Calculated properties

Ga13C2 (space group No. 166)
functional: PET-MAD-S 1.6 (machine-learned potential)
volume: 19.5 Å³/atom